Computed values

compound & space group & system & functional & remark & result \\
\hline
tetragonal AlB$_3$N$_4$ & P-4m2, no. 115 & - & GFN1-xTB (tight binding) & - & cell volume per atom 7 Å³/atom \\
orthorhombic ZrSiC$_2$ & Pmn2$_1$, no. 31 & - & r2SCAN+SOC & - & density of states within about 0.2 eV of the Fermi energy 0.166 states/eV per atom \\
CaMgPH & R-3m & -1% biaxial strain in the (11-20) plane & PBEsol+D3(BJ) & - & calculated band gap 1.1 eV \\
monoclinic YScO$_4$ & Cm, no. 8 & at 6 GPa & DFT (PBEsol) & - & cell volume per atom 11 Å³/atom \\
monoclinic TlAuI$_2$ & C2/m, no. 12 & - & mBJ & - & electron band mass 0.83 m₀ \\
rhombohedral Ca$_4$N$_2$HI & R-3m, no. 166 & - & r2SCAN meta-GGA & without LO-TO splitting & highest phonon wavenumber at q = 0 (without LO–TO splitting) 800 cm⁻¹ \\
tetragonal AgBSe$_2$ & I-42d, no. 122 & - & DFT (PBEsol) & - & cell volume per atom 19 Å³/atom \\
trigonal KNaCu$_2$Se$_2$ & P-3m1, no. 164 & biaxially strained by -1% in the (0001) plane & DFT (PBEsol) & without LO-TO splitting & highest phonon wavenumber at q = 0 (without LO–TO splitting) 223 cm⁻¹ \\
orthorhombic PdAgO$_2$ & Pmmm, no. 47 & biaxially strained by +1% in the (001) plane & HSE06 hybrid DFT & - & density of states within about 0.2 eV of the Fermi energy 0.205 states/eV per atom; average Fermi velocity 5.043 10⁵ m/s; strain energy 1.567 meV/atom; average in-plane stress (tensile positive) 1.853 GPa \\
monoclinic CsRb$_2$Br$_3$F$_6$ & C2/m, no. 12 & - & mBEEF & - & directionally averaged hole effective mass (harmonic mean) 3.394 m₀ \\
CsNaSn2Sb2 & P-3m1 & - & r2SCAN meta-GGA & without LO-TO splitting & highest phonon wavenumber at q = 0 (without LO–TO splitting) 137 cm⁻¹ \\
monoclinic GaVO$_4$ (gallium orthovanadate) & C2/m, no. 12 & at the lattice parameters of AlVO$_4$ & GW (G₀W₀@HSE06) & - & calculated band gap 4.4 eV \\